Simulation summary

PBEsol gives the (100) surface of ZnZr8N4 (I4/m) a γ_surf of 1.8 J/m^2.

r²SCAN predicts that a (211)-oriented surface of Co7 Sb1 Si16 (Fm-3m) (no spin) has a γ_surf of 1.4 J/m^2.

r²SCAN gives a (010)-oriented surface of Pd1 Pt2 Si1 (Cmcm) a γ_surf of 1.6 J/m^2.

r²SCAN+rVV10 predicts that the (112) surface of VBO4 (I-4) has a γ_surf of 0.4 J/m^2.

r²SCAN predicts that a (01-12)-oriented surface of C4 W9 (R32) has a γ_surf of 3.1 J/m^2.

r²SCAN+rVV10 predicts that a (301)-oriented surface of Sc1 Si2 Zr2 (P4/mbm) has a γ_surf of 2.1 J/m^2.

r²SCAN gives a (210)-oriented surface of B2 TiOs (Pm-3m) a γ_surf of 3.5 J/m^2.

r²SCAN+rVV10 gives a (010)-oriented surface of Ag1 Al1 S1 Te1 (Cc) a γ_surf of 0.5 J/m^2.

r²SCAN+U gives a (120)-oriented surface of orthorhombic BFO a γ_surf of 0.8 J/m^2.

r²SCAN gives a (331)-oriented surface of NaTl-type LiCd a γ_surf of 0.7 J/m^2.

r²SCAN+rVV10 predicts that a (010)-oriented surface of Al4 S7 Zn1 (Pmn21) has a γ_surf of 0.5 J/m^2.

r²SCAN gives a (010)-oriented surface of Co2 Ni3 Th1 (Cmmm) a γ_surf of 1.9 J/m^2.

r²SCAN gives a (221)-oriented surface of Cu3Au-type La3In a γ_surf of 0.9 J/m^2.

r²SCAN gives the (112) surface of Sr2Pd2Pt2P3 (I-4m2) a γ_surf of 1.0 J/m^2.

r²SCAN predicts that a (112)-oriented surface of Al11 Ti4 Zn1 (P4/mmm) has a γ_surf of 1.5 J/m^2.

r²SCAN gives a (010)-oriented surface of Co3 Ge4 Zr2 (Cmce) (no spin) a γ_surf of 1.7 J/m^2.